URhGa5 (P4/mmm); PBEsol+SOC; density of states within about 0.2 eV of the Fermi level 0.792 states/eV per atom
Mo5Cr (C2/m), under uniaxial strain of +0.5% in the [010] direction; PBEsol; volume 14.7 Å³ per atom
Rb2CsRhF6 (Fm-3m); PBEsol; calculated smallest direct gap 2.216 eV
AuMnZrS4 (Imma); PBEsol; density of states within about 0.4 eV of the Fermi level 0.418 states/eV per atom; spin polarisation near the Fermi level 2.34 %; largest spin moment on one atom 3.184 μB
Cd3ZnTe4 (R3m); HSE06; lattice constant a 4.565 Å; lattice constant c 44.92 Å; density 5.610 g/cm³; mean distance to the nearest neighbour 2.773 Å
orthorhombic perovskite potassium metaniobate, [001], [100] shear strain component = +1.5%; r2SCAN-L (remark: doubtful: the cells may differ in a second way, such as a distortion that only some of them made, so their differences needn't come from the stated change); electron effective mass 0.58 electron masses
Ba5Bi2OS (P4/mmm); SevenNet-0+D3(BJ) (machine-learned potential); lowest optical phonon at the zone centre (negative if imaginary) -127.8 cm⁻¹
LaNiAs2 (P4/nmm), +2% (001) biaxial strain; PET-MAD-S 1.6 (machine-learned potential); volume 20.7 Å³ per atom
AuGe4GaSb4 (P2), 3 GPa; optPBE-vdW; volume 23.2 Å³ per atom
Ag2InGaO4 (P-31m); MACE-MPA-0 (machine-learned potential); bulk modulus 113 GPa
Ga4AlAs3Sb2 (Imm2), -0.75% (100) biaxial strain; HSE06; lattice constant a 4.169 Å; lattice constant b 4.121 Å; lattice constant c 29.00 Å; density 5.161 g/cm³; mean distance to the nearest neighbour 2.515 Å; shortest distance from Sb to its first shell of neighbours 2.599 Å
Ba2AlSnP (P21/m); PBE0; calculated smallest direct gap 1.534 eV
MgHgSn2P4 (I-4); PBEsol; elastic Debye temperature 272.8 K
TaWN (P4/nmm); r2SCAN; volume 12.5 Å³ per atom
MnPbSb2O8 (Cmmm); PBEsol; formation energy -1.34 eV per atom
L12 Fe3Pt (Pm-3m), +4.5% uniaxial strain along [110]; r2SCAN; density 11.55 g/cm³; mean distance to the nearest neighbour 2.591 Å; shortest distance from Pt to its first shell of neighbours 2.591 Å; longest distance from Pt to its first shell of neighbours 2.790 Å; mean transverse strain -2.138 %